Computed values

La13Gd3O23 (space group P3m1)
functional: DFT (r2SCAN)
bulk modulus: 120 GPa

dimolybdenum pentoxide (Mo2O5) (space group P-1)
functional: r2SCAN+U
bulk modulus: 39 GPa

LiCa4AuSi2 (space group I4/mcm)
functional: DFT (r2SCAN)
bulk modulus: 47 GPa

TiMn4Al3 (space group R-3m)
functional: DFT (r2SCAN)
bulk modulus: 97 GPa

YFe2Co2Cu (space group Amm2)
functional: DFT (r2SCAN)
bulk modulus: 129 GPa

Cd3In2S6 (space group R3)
functional: r2SCAN+rVV10
bulk modulus: 37 GPa

Zr3O3N2 (space group Cmcm)
functional: DFT (r2SCAN)
bulk modulus: 184 GPa

Ti2VGa (space group F-43m)
functional: DFT (r2SCAN)
bulk modulus: 109 GPa